| Crystal | Case | Theory | Remark | Result |
|---|---|---|---|---|
| surface dissociation step CH3NCHCH* + * → CH3NCHC* + H* on Co/Si-terminated CoSi(100) | - | r2SCAN+rVV10//rev-vdW-DF2 | the same calculation in rev-vdW-DF2 missed its lab check; the barrier may be too low, as DFT didn't follow the whole path; the slab's lower magnetic state isn't used | activation barrier relative to the adsorbed reactant 0.54 eV |
| Si(100)-(2×1), with one OH and one H on each dimer, and every OH on the same side of the row | reaction O-H* + MoO2Cl2 → O-MoO2Cl* + HCl at a full inhibitor layer of (dimethylamino)trimethylsilane (bound by SiMe3(NMe2) + H* → SiC3H9* + C2H7N; 3.4 per nm²), less one molecule per cell,, 1.18 nm² cell | rev-vdW-DF2//r2SCAN+rVV10 | not checked against measurements | overall energy change of reaction from isolated reactants to isolated products -0.31 eV |